DFT results

Q: What does DFT-HSE06 give for the trigonal SnGeSiO₆(11-20) surface (P312) (9.6 Å thick layer)?
A: The CBM depth below vacuum is 5.52 eV.

Task: estimate the DFT-HSE06 result for a neutral Ca-on-Lu antisite in NaCaLuH6 (P-6) (54-atom cell).
Answer: calculated largest spacing between adjacent energy levels near the Fermi level 4.210 eV and calculated energy gap between occupied and unoccupied states 0.000 eV

Task: estimate the DFT-PBEsol result for the hexagonal La₃NiIn₃Ge₂(10-10) surface (P-62m) (12.9 Å thick layer).
Answer: density of electronic states g(E) within roughly 0.2 eV on either side of the Fermi level 0.555 states/eV per atom

Q: What does PET-MAD-S 1.6 (machine-learned potential) give for a neutral Pt-on-Ir antisite defect (Pt_{Ir}) in monoclinic Ir₂Co₂PtAl₅ (C2/m) (relative to the pure elements, supercell of 30 atoms) (remark: doubtful: it relaxed to a cell whose proportions differ from the given one's by over 8%)?
A: The defect formation enthalpy ΔHf is 0.16 eV.

Q: What does DFT-r2SCAN give for AuInO2 (R-3m)?
A: The density of electronic states g(E) within roughly 0.4 eV on either side of the Fermi level is 0.110 states/eV per atom.

Q: What does DFT (LDA) give for the cubic YB₆(110) surface (Pm-3m) (11.5 Å thick layer)?
A: The WF is 5.42 eV.
Experiment gives YB6 (Pm-3m) a work function of 2.22 eV (extrapolated to 0 K; increases linearly with temperature, thermionic emission).

Q: What does DFT-HSE06 give for Zr3Sc3Sn2 (Fmmm)?
A: The calculated band gap is 0.00 eV.

Q: What does DFT-r2SCAN give for the (001) surface of TiCuB (Cmcm) (4.5 Å film)?
A: The average nearest-neighbor distance ⟨dNN⟩ is 2.059 angstrom, the vertical distance between the film's topmost and bottommost nuclei is 3.091 angstrom and the minimum atomic pair distance r_min is 1.717 angstrom.

Q: What does SOGGA give for tetragonal Ti₂Nb₂CN₃ (P4/mmm)?
A: The density of electronic states g(E) within roughly 0.2 eV on either side of the Fermi level is 0.426 states/eV per atom.

Task: estimate the DFT-PBEsol result for cubic Nb₃Ir (Pm-3n).
Answer: density of electronic states g(E) within roughly 0.4 eV on either side of the Fermi level 0.762 states/eV per atom

Q: What does DFT-r2SCAN give for Ca2Ru3O8 (P1)?
A: The a-axis lattice constant is 4.956 angstrom, the lattice parameter b is 6.208 angstrom and the cell parameter along the c axis is 6.337 angstrom.

Q: What does DFT-PBEsol give for NiAs-type ScTe (P6₃/mmc)?
A: The V/N is 24.5 A^3/atom.